DFT results

## Li2PtGa2 [R-3m]
r²SCAN, from the optical spectrum results
intraband plasma energy ħω_p: 7.10 eV